KMgP [P4/nmm] by r²SCAN → formation energy -0.81 eV per atom
NdSiS$_{3}$ [P2$_{1}$/c, #14] by HSE → formation energy -1.51 eV per atom
Nb4CuSi [P4/mcc] by GGA-PBEsol → formation energy -0.28 eV per atom
ScZr$_{3}$CON$_{2}$ [P4/mmm, #123] by r²SCAN → formation energy -1.94 eV per atom
Ca$_{2}$Ag$_{12}$Al$_{5}$ [R$\bar{3}$m, #166] by r²SCAN → formation energy -0.17 eV per atom
CaNi31 [I4/mmm] by r²SCAN → formation energy 0.06 eV per atom
Tb18Os35InSi36 [C2] by r²SCAN → formation energy -0.77 eV per atom
PdZr$_{15}$O$_{32}$ [P1, #1] by r²SCAN → formation energy -3.49 eV per atom